{"compound": "atomic O adsorbed on Cu(100), with half a layer of Cl in fourfold hollows (c(2×2))", "system": "coverage of 0.99 × 10¹⁴ cm⁻²", "method": "RPBE", "minimum O-Cu distance between adsorbate O and surface Cu [Å]": 1.98}